Simulation summary

Task: estimate the r2SCAN+U+rVV10 result for La4O8Sn [#12].
Answer: formation energy -3.30 eV atom⁻¹

Q: What does r2SCAN meta-GGA give for La3Al2O7 [I4/mmm]?
A: The magnetization M is 0.00 μB per atom.

Q: What does r2SCAN meta-GGA give for B2Fe5 [#65]?
A: The density is 7.34 g/cm^3, the energy above the convex hull of competing phases is 21 meV per atom, the E_coh per atom is 5.29 eV atom⁻¹ and the D(E_F) is 0.35 per eV per atom.

Task: estimate the r2SCAN meta-GGA result for NiAsSe [P213].
Answer: formation energy -0.31 eV atom⁻¹

Task: estimate the r2SCAN meta-GGA result for AuIn2Na [#63].
Answer: volume per atom 23.1 Å3/atom

Task: estimate the r2SCAN+rVV10 result for C2FeY2 [#12].
Answer: volume per atom 15.8 Å3/atom

Task: estimate the HSE06+D3 result for GaSmTe2 [#11].
Answer: density 7.58 g/cm^3 and energy above the convex hull of competing phases -16 meV per atom

Q: What does HSE06 hybrid DFT give for AlInN2 [#33]?
A: The calculated minimum direct band gap is 2.78 eV.
Measurements on Al0.5In0.5N (alloy, wurtzite, P63mc) find an optical gap of 2.56 eV (film, sputtered on sapphire, degenerate n-type 10^20-10^21 cm-3, Burstein-Moss shifted).

Q: What does r2SCAN meta-GGA give for a neutral La vacancy in CaLaPt [#123]?
A: The vacancy-induced Δμ_tot is 0.00 Bohr magnetons.

Task: estimate the r2SCAN meta-GGA result for PdSbZr (210) [#62].
Answer: surface formation energy 1.02 J/m^2

Task: estimate the r2SCAN meta-GGA result for CaIr2Zr2 (001) [#139].
Answer: workfunction 2.21 eV

Q: What does r2SCAN meta-GGA give for La5Ga3O [P4/ncc] (no spin)?
A: The formation energy is -1.16 eV atom⁻¹.

Q: What does r2SCAN meta-GGA give for Cu4KSe3 (001) [#123]?
A: The surface formation energy is 0.33 J/m^2.

Q: What does r2SCAN, from the Fermi surface give for Sc2Ni3Ru [P63/mmc]?
A: The direction-averaged plasma frequency is 3.19 eV.

Q: What does r2SCAN meta-GGA give for RhSb16Si7Zn8 (103) [#82]?
A: The surface formation energy is 0.65 J/m^2.

Q: What does r2SCAN+U give for O32RuSr16V7 [#12]?
A: The volume per atom is 13.3 Å3/atom.

Task: estimate the r2SCAN+U result for Ni4TiGeO8 [F-43m].
Answer: elastic shear modulus 81 GPa and Young's modulus 213 GPa

Task: estimate the r2SCAN meta-GGA result for Co3GaGe2 [#191].
Answer: formation energy -0.12 eV atom⁻¹

Task: estimate the the study of a defect (r2SCAN+rVV10, against HSE06's band edges, with one trapped carrier's self-interaction removed) result for Li vacancy in Li4Sr3Si2N6 [C2/m].
Answer: E_form (mid-gap Fermi level, growth conditions favoring the defect) 0.54 eV

Task: estimate the r2SCAN+rVV10 result for BiSbTe4Tl2 (10-1) [#10].
Answer: surface formation energy 0.34 J/m^2

Task: estimate the HSE06 hybrid DFT result for Cd4MgTe5 [#119].
Answer: calculated minimum direct band gap 1.85 eV and calculated band gap including spin-orbit coupling 1.56 eV

Q: What does r2SCAN meta-GGA give for NO2Zr6 (011) [#58]?
A: The workfunction is 3.01 eV.

Q: What does G0W0 with spin-orbit coupling give for HgTe3Zn2 [#44]?
A: The calculated energy gap is 1.28 eV.

Task: estimate the r2SCAN+rVV10 result for N4YZr3 [#221].
Answer: formation energy -1.99 eV atom⁻¹